DFT results

Within the Bethe-Salpeter equation for an X-ray absorption spectrum (on r²SCAN's bands), NdBiOS₂ (P4/nmm) is found to have a X-ray absorption cross section at the first maximum of the oxygen K edge from the Bethe–Salpeter equation of 0.96 Mb.
CsNaY₃(O₂)F₉ (Ama2) (element: O) was studied in the Bethe-Salpeter equation for an X-ray absorption spectrum (on r²SCAN's bands), where its X-ray absorption cross section at the first maximum of the oxygen K edge from the Bethe–Salpeter equation equals 6.06 Mb.
WOF₄ (I4/m) was studied in the Bethe-Salpeter equation for an X-ray absorption spectrum (on r²SCAN's bands), where its X-ray absorption cross section at the first maximum of the oxygen K edge from the Bethe–Salpeter equation equals 4.80 Mb.
OF (C2) was studied in the Bethe-Salpeter equation for an X-ray absorption spectrum (on r²SCAN's bands), where its X-ray absorption cross section at the first maximum of the oxygen K edge from the Bethe–Salpeter equation equals 7.09 Mb.
CaP₃NOF₁₈ (P3) was studied in the Bethe-Salpeter equation for an X-ray absorption spectrum (on r²SCAN's bands), where its X-ray absorption cross section at the first maximum of the oxygen K edge from the Bethe–Salpeter equation equals 9.98 Mb.
BeRuNOF₅ (P1̄) was studied in the Bethe-Salpeter equation for an X-ray absorption spectrum (on r²SCAN's bands), where its X-ray absorption cross section at the first maximum of the oxygen K edge from the Bethe–Salpeter equation equals 6.86 Mb.
AlNOF₄ (Cmcm) was studied in the Bethe-Salpeter equation for an X-ray absorption spectrum (on r²SCAN's bands), where its X-ray absorption cross section at the first maximum of the oxygen K edge from the Bethe–Salpeter equation equals 8.35 Mb.
Within the Bethe-Salpeter equation for an X-ray absorption spectrum (on r²SCAN's bands), BiNOF6 (P-1) is found to have a X-ray absorption cross section at the first maximum of the oxygen K edge from the Bethe–Salpeter equation of 9.80 Mb.
Ca₄(O₂)F₆ (Cmmm) was studied in the Bethe-Salpeter equation for an X-ray absorption spectrum (on r²SCAN's bands), where its X-ray absorption cross section at the first maximum of the oxygen K edge from the Bethe–Salpeter equation equals 5.01 Mb.
(NOF₂)(BF₄) (P1) was studied in the Bethe-Salpeter equation for an X-ray absorption spectrum (on r²SCAN's bands), where its X-ray absorption cross section at the first maximum of the oxygen K edge from the Bethe–Salpeter equation equals 5.23 Mb.
NOF (P2₁2₁2₁) was studied in the Bethe-Salpeter equation for an X-ray absorption spectrum (on r²SCAN's bands), where its X-ray absorption cross section at the first maximum of the oxygen K edge from the Bethe–Salpeter equation equals 5.00 Mb.
Within the Bethe-Salpeter equation for an X-ray absorption spectrum (on r²SCAN's bands), Na₂O₂ (P6₃/mmc) is found to have a X-ray absorption cross section at the first maximum of the oxygen K edge from the Bethe–Salpeter equation of 5.44 Mb.
Within the Bethe-Salpeter equation for an X-ray absorption spectrum (on r²SCAN's bands), (OF₂)(SF₆) (P2₁) is found to have a X-ray absorption cross section at the first maximum of the oxygen K edge from the Bethe–Salpeter equation of 10.12 Mb.
Within the Bethe-Salpeter equation for an X-ray absorption spectrum (on r²SCAN's bands), Cu(CO)(HF)(BF₄) (P2₁/m) is found to have a X-ray absorption cross section at the first maximum of the oxygen K edge from the Bethe–Salpeter equation of 7.15 Mb.
CsWOF6 (Cm) (element: O) was studied in the Bethe-Salpeter equation for an X-ray absorption spectrum (on r²SCAN's bands), where its X-ray absorption cross section at the first maximum of the oxygen K edge from the Bethe–Salpeter equation equals 6.10 Mb.